Computed values

amorphous-phase Ga2O3, Ga atom (bonded to 4 O; 3.88 Å from the defect) at interstitial H (charge -1; as a hydroxyl; nearest metals Ga at 2.5 Å, Ga at 2.6 Å, Ga at 2.9 Å, Ga at 3.2 Å and Ga at 3.2 Å) | r²SCAN (remark: not checked against measurements; a learned potential made the glass; it may ionize in a larger cell; metals trap two of the electrons; without the cell's charged background, about 0.2 eV higher per unit of positive charge; with the core hole its sign may differ) | initial-state chemical shift of the Ga 1s binding energy from its mean in the defect-free film: -0.23 eV | Ga 1s binding energy shift without final-state effects, relative to the same atom in the absence of the defect: -0.27 eV
amorphous In-Ga-Zn-O (In:Ga:Zn = 1:2:1), Ga atom (bonded to 5 O; to 4 O without the defect; 2.43 Å from the defect) at interstitial H (charge +1; as a hydroxyl; nearest metals Ga at 2.4 Å, Ga at 2.4 Å, Zn at 2.6 Å, Zn at 2.7 Å and In at 2.8 Å) | r²SCAN (remark: not checked against measurements; a learned potential made the glass; without the cell's charged background, about 0.2 eV higher per unit of positive charge; with the core hole its sign may differ) | initial-state chemical shift of the Ga 1s binding energy from its mean in the defect-free film: 0.15 eV | Ga 1s binding energy shift without final-state effects, relative to the same atom in the absence of the defect: 0.16 eV
amorphous In-Ga oxide (In:Ga = 2:1), Ga atom (bonded to 4 O; 2.47 Å from the defect) at an O vacancy (charge +2; the missing O was bonded to 3 In and 1 Ga; nearest metals In at 2.4 Å, Ga at 2.5 Å, In at 2.5 Å, In at 2.6 Å and Ga at 3.3 Å) | r²SCAN (remark: not checked against measurements; a learned potential made the glass; includes a lasting rearrangement of the glass; without the cell's charged background, about 0.2 eV higher per unit of positive charge; with the core hole its sign may differ) | initial-state chemical shift of the Ga 1s binding energy from its mean in the defect-free film: -0.03 eV | Ga 1s binding energy shift without final-state effects, relative to the same atom in the absence of the defect: 0.17 eV
amorphous In-Ga-Zn oxide (In:Ga:Zn = 1:4:1), Ga atom (bonded to 5 O; 3.01 Å from the defect) at an O vacancy holding two H (charge 0; as two H on metals; the missing O was bonded to 3 Ga and 1 Zn; nearest metals Ga at 1.7 Å, Ga at 2.0 Å, Ga at 2.4 Å, Zn at 2.7 Å and Ga at 3.5 Å) | r²SCAN (remark: not checked against measurements; a learned potential made the glass; with the core hole its sign may differ) | initial-state chemical shift of the Ga 1s binding energy from its mean in the defect-free film: -0.47 eV | Ga 1s binding energy shift without final-state effects, relative to the same atom in the absence of the defect: -0.01 eV